| Formula | Symmetry | System | Method | Remark | max. stable charge state q [e] | Lowest stable charge state q [e] |
|---|---|---|---|---|---|---|
| ZnInGaO4 | R3m | Pb on Zn's site | DD-RSH-CAM | a further charge may be stable | 2 | 0.00 |
| AlN | - | substitutional Ta on the Al site (Ta_Al) | DD-RSH-CAM | - | 2 | -1 |